DFT results

(110)-oriented Sr3Au2Sn surface (P4/mmm), 5.4 Å film; DFT-PBEsol; mean nearest-neighbor separation 3.081 Å; film thickness measured between the outermost atomic centers 2.986 Å; closest atom–atom distance 3.022 Å
Ti2Sn3SSe9 (Cm), sheet, 1 layer; rVV10; mean nearest-neighbor separation 2.611 Å; height difference Δz between the highest and lowest atoms 3.898 Å; length of lattice vector a 3.727 Å; b lattice parameter 16.68 Å